1. Pt₄SSe₄Te₃ (P1, triclinic), P_Se (site 4 of 4), 1 in 8: rev-vdW-DF2 (remark: doubtful: the average over energy may be far from the value at the Fermi level itself, and can even change the other way) density of states within about 0.4 eV of the Fermi level 0.323 states/eV per atom
2. scandium monotelluride (P6₃/mmc, hexagonal), Br_Te (site 2 of 2), 1 in 16: LDA density of states within about 0.4 eV of the Fermi level 0.623 states/eV per atom
3. Al₄Cr₂Zr (I4/mmm, tetragonal), V_Zr×, 28-atom cell: MS2 (remark: doubtful: the cells may differ in a second way, such as a distortion that only some of them made, so their differences needn't come from the stated change) density of states within about 0.4 eV of the Fermi level 0.651 states/eV per atom
4. CrMo₂WN₄ (P3m1, trigonal): LDA (remark: doubtful: the average over energy may be far from the value at the Fermi level itself, and can even change the other way) density of states within about 0.4 eV of the Fermi level 0.499 states/eV per atom
5. Cu₃AsS₄ (P4̄3m, cubic), P_As, 1 in 4: HSE density of states within about 0.4 eV of the Fermi level 0.137 states/eV per atom
6. Al₃FeBa (Pm3̄m, cubic), Cᵢ×, 35-atom cell: AM05 density of states within about 0.4 eV of the Fermi level 0.360 states/eV per atom
7. Bi₂FeZr₆ (P31m, trigonal): HSE density of states within about 0.4 eV of the Fermi level 0.660 states/eV per atom
8. Cu₄ZrMg (F4̄3m, cubic), Mg_Zr×, 24-atom cell: optB88-vdW density of states within about 0.4 eV of the Fermi level 0.474 states/eV per atom
9. scandium monogermanide (Pnma, orthorhombic), Pb_Ge, 25% Pb: SCAN density of states within about 0.4 eV of the Fermi level 0.505 states/eV per atom
10. ZrHfCGe (P6̄m2, hexagonal): HSE density of states within about 0.4 eV of the Fermi level 0.307 states/eV per atom
11. Zn₃Cu₂Y (P6/mmm, hexagonal): HSE12s density of states within about 0.4 eV of the Fermi level 0.407 states/eV per atom
12. A15 Mo₃Ge, In_Ge, 1 in 8: HSE (remark: doubtful: the average over energy may be far from the value at the Fermi level itself, and can even change the other way) density of states within about 0.4 eV of the Fermi level 0.404 states/eV per atom
13. Al₂Ni₃Ca (P6/mmm, hexagonal), Sr_Ca, 1 in 6: GGA-PBEsol density of states within about 0.4 eV of the Fermi level 0.455 states/eV per atom
14. ScZn2 (P-62m), neutral Zn vacancy (next to 6 Sc and 3 Zn), 27-atom cell: HISS density of states within about 0.4 eV of the Fermi level 0.412 states/eV per atom
15. ZnCu (Fd-3m): optPBE-vdW density of states within about 0.4 eV of the Fermi level 0.277 states/eV per atom
16. RuHf₂Si₂ (C2/m, monoclinic): optB88-vdW density of states within about 0.4 eV of the Fermi level 0.485 states/eV per atom